{"formula": "ScCu2AlO4(010)", "sg": "No. 12", "case": "6.1 Å thick layer", "xc": "GGA-PBEsol", "surface energy γ [J/m2]": 1.00}
{"formula": "CoAg", "sg": "R-3m", "case": "(11-20) surface, 4.0 Å film", "xc": "GGA-PBE", "remark": "doubtful: it includes the strain energy of another functional's geometry", "surface energy γ [J/m2]": 1.44}
{"formula": "W3Mo2", "sg": "C2/m", "case": "(100) surface, 13.0 Å film", "xc": "PET-OMat-S (machine-learned potential)", "surface energy γ [J/m2]": 3.40}
{"formula": "ordered PbS0.8Te0.2(110)", "sg": "No. 12", "case": "8.2 Å thick layer", "xc": "DFT-LDA", "remark": "doubtful: it includes the strain energy of another functional's geometry", "surface energy γ [J/m2]": 0.45}
{"formula": "NaAlGe(100)", "sg": "No. 129", "case": "6.3 Å thick layer", "xc": "SCAN", "remark": "doubtful: it includes the strain energy of another functional's geometry", "surface energy γ [J/m2]": 0.71}
{"formula": "PbSiC2(11-20)", "sg": "No. 156", "case": "3.4 Å thick layer", "xc": "GGA-PBE", "surface energy γ [J/m2]": 0.88}
{"formula": "MoRuN2", "sg": "P63/mmc", "case": "(11-20) surface, 7.1 Å film", "xc": "PET-OMat-S (machine-learned potential)", "surface energy γ [J/m2]": 1.64}
{"formula": "NaGaTe2(101)", "sg": "No. 140", "case": "10.4 Å thick layer", "xc": "r²SCAN", "remark": "doubtful: it includes the strain energy of another functional's geometry", "surface energy γ [J/m2]": 0.37}
{"formula": "Ru2Pt(001)", "sg": "No. 71", "case": "8.2 Å thick layer", "xc": "GGA-PBEsol", "surface energy γ [J/m2]": 3.60}
{"formula": "ScGaO3(001)", "sg": "No. 12", "case": "17.6 Å thick layer", "xc": "SevenNet-l3i5 (machine-learned potential)", "surface energy γ [J/m2]": 1.40}
{"formula": "ordered CdSe0.5Te0.5(11-20)", "sg": "No. 156", "case": "4.5 Å thick layer", "xc": "GGA-PBEsol", "remark": "doubtful: it includes the strain energy of another functional's geometry", "surface energy γ [J/m2]": 0.22}
{"formula": "InF3", "sg": "R-3c", "case": "(11-20) surface, 8.1 Å film", "xc": "DFT-LDA", "remark": "doubtful: it includes the strain energy of another functional's geometry", "surface energy γ [J/m2]": 0.89}
{"formula": "HfZrN2", "sg": "Pmmn", "case": "(100) surface, 4.7 Å film", "xc": "GGA-PBE", "remark": "doubtful: it includes the strain energy of another functional's geometry", "surface energy γ [J/m2]": 2.54}
{"formula": "CoAl6(010)", "sg": "No. 71", "case": "3.8 Å thick layer", "xc": "r²SCAN", "remark": "doubtful: it includes the strain energy of another functional's geometry", "surface energy γ [J/m2]": 1.22}
{"formula": "PdNiGe2(010)", "sg": "No. 26", "case": "18.0 Å thick layer", "xc": "GGA-PBE", "remark": "doubtful: it includes the strain energy of another functional's geometry", "surface energy γ [J/m2]": 1.36}
{"formula": "pyrite-type CdS2(001)", "sg": "No. 205", "case": "15.7 Å thick layer", "xc": "GGA-PBE", "surface energy γ [J/m2]": 0.25}
{"formula": "tetragonal GeO2(101)", "case": "9.7 Å thick layer", "xc": "PBEsol+D3(BJ)", "remark": "doubtful: it includes the strain energy of another functional's geometry", "surface energy γ [J/m2]": 2.10}
{"formula": "Ga2AlP2As(11-20)", "sg": "No. 156", "case": "7.8 Å thick layer", "xc": "PET-OMAD-S (machine-learned potential)", "surface energy γ [J/m2]": 0.82}
{"formula": "alpha-PbO2-type SnO2(001)", "case": "7.9 Å thick layer", "xc": "r²SCAN", "surface energy γ [J/m2]": 1.73}
{"formula": "RhGe", "sg": "Pnma", "case": "(001) surface, 6.5 Å film", "xc": "GGA-PBEsol", "surface energy γ [J/m2]": 1.79}
{"formula": "ordered Sb2S1.5Te1.5(010)", "sg": "No. 12", "case": "6.1 Å thick layer", "xc": "PW91", "remark": "doubtful: it includes the strain energy of another functional's geometry", "surface energy γ [J/m2]": 0.42}
{"formula": "TiNbB2(010)", "sg": "No. 38", "case": "8.2 Å thick layer", "xc": "DFT-LDA", "remark": "doubtful: it includes the strain energy of another functional's geometry", "surface energy γ [J/m2]": 4.05}
{"formula": "CrB-type NiB(001)", "case": "7.4 Å thick layer", "xc": "GGA-PBEsol", "surface energy γ [J/m2]": 2.84}
{"formula": "Li3Bi(0001)", "sg": "No. 194", "case": "4.2 Å thick layer", "xc": "SCAN", "remark": "doubtful: it includes the strain energy of another functional's geometry", "surface energy γ [J/m2]": 0.40}